Computed values

adsorbate-free Ru (0001) facet, C atom (in C4H10NSi; bonded to 3 H and C) of reacted SiH3(NEt2) (split into C4H10NSi (on Ru) and 3 × H (on Ru)), coverage 0.99 per nm² | r2SCAN ΔSCF on r2SCAN+rVV10 geometries (remark: not checked against measurements; other products may be lower; the hole is probably overscreened in this small cell; a charge-transfer final state, so the main line may lie higher) | core-level C 1s binding-energy shift (relative to C bonded to 3 H and C in gaseous SiH3(NEt2), after adding the adsorbate-free surface's work function) -0.36 eV | final-state (screening) part of the C 1s shift (relative to C bonded to 3 H and C in gaseous SiH3(NEt2), after adding the adsorbate-free surface's work function) -1.62 eV
SiO₂ (amorphous, 4.1 surface OH per nm²), C atom (in a molecule with no bond to the surface; bonded to 2 H, C and S) of intact adsorbed EtSH, coverage 0.69 per nm² | PBEsol ΔSCF on r2SCAN+rVV10 geometries (remark: not checked against measurements; one small patch, and a learned potential made the glass; the surface is metastable, as it has a lower form) | core-level C 1s binding-energy shift (relative to C bonded to 2 H, C and S in gaseous EtSH) -0.53 eV
adsorbate-free Ir (111) facet, C atom (in C5H5; bonded to H and 2 C, and to Ir of the surface; C-C 1.43 to 1.49 Å, C-surface Ir 2.18 Å; one of 4 alike) of the adsorbed product of the step RuCp2 → Ru(C5H5)* + C5H5*, coverage 0.98 per nm² | RPBE ΔSCF on r2SCAN+rVV10 geometries (remark: not checked against measurements; the product may have lower forms) | C 1s CLS (reference: C bonded to H, 2 C and Ru in RuCp2 gas, adsorbate-free surface WF added) -0.33 eV
OH-terminated m-HfO₂(1̄11) (terminal OH: 2.3 nm⁻², bridging OH: 2.3 nm⁻²), C atom (in C13H17Hf; bonded to 3 H and Hf) of the adsorbed product of the step O-H* + Hf(MeCp)2Me(OMe) → O-Hf(MeCp)2Me* + MeOH, coverage 0.76 per nm² | HSE06 ΔSCF on r2SCAN+rVV10 geometries (remark: not checked against measurements; the product may have lower forms) | core-level C 1s binding-energy shift (relative to C bonded to 3 H and Hf in gaseous Hf(MeCp)2Me(OMe)) -0.10 eV
InGaZnO₄ (amorphous, 6.9 surface OH per nm²), C atom (in C10H31N5Ta; bonded to 3 H and N; one of 10 alike) of reacted Ta(NMe2)5 (turned into C10H31N5Ta (with H from the slab, on Ga and O)), coverage 0.86 per nm² | PBEsol ΔSCF on r2SCAN+rVV10 geometries (remark: not checked against measurements; one small patch, and a learned potential made the glass; the surface is metastable, as it has a lower form; other products may be lower) | core-level C 1s binding-energy shift (relative to C bonded to 3 H and N in gaseous Ta(NMe2)5) -0.04 eV
H-terminated Si(100)-(2×1) (one H per dimer atom), C atom (in C10H14IrO4; bonded to O and 2 C; one of 4 alike) of the adsorbed product of the step Si-H* + Ir(acac)3 → Si-Ir(acac)2* + Hacac, coverage 0.85 per nm² | PBEsol ΔSCF on r2SCAN+rVV10 geometries (remark: not checked against measurements; the product may have lower forms; less sure, as electrons probably drifted into a level that the hole pulls down) | core-level C 1s binding-energy shift (relative to C bonded to O and 2 C in gaseous Ir(acac)3) -0.19 eV
clean NiSi(010) surface (indexed in Pnma with b as the shortest axis), C atom (in C5MoO5; bonded to O and Mo; one of 5 alike) of reacted Mo(CO)6 (split into C5MoO5 (on Ni and Si) and CO (on Ni)), coverage 0.89 per nm² | PBEsol ΔSCF on r2SCAN+rVV10 geometries (remark: not checked against measurements; the thin slab distorts; the surface is metastable, as it has a lower form; other products may be lower) | C 1s core-level shift (work function of the adsorbate-free surface added) with respect to C bound to O and Mo in gaseous molybdenum hexacarbonyl -2.47 eV
α-Al₂O₃ (0001) (hydroxylated, bridging OH: 15.3 nm⁻²), C atom (bonded to 3 H and Al; one of 3 alike) of intact adsorbed AlMe3, coverage 0.73 per nm² | PBEsol ΔSCF on r2SCAN+rVV10 geometries (remark: not checked against measurements) | ΔEB(C 1s) relative to gaseous Me3Al (reference C bound to 3 H and Al) -1.81 eV
bare Mo(110), C atom (in CH3; bonded to 3 H, and to 3 Mo of the surface) of reacted AlMe2(OiPr) (split into C4H10AlO (on Mo) and CH3 (on Mo)), coverage 0.89 per nm² | RPBE ΔSCF on r2SCAN+rVV10 geometries (remark: not checked against measurements; other products may be lower) | C 1s binding energy plus adsorbate-free surface work function, minus the 1s binding energy of C bonded to 3 H and Al in gaseous dimethylaluminium isopropoxide -0.76 eV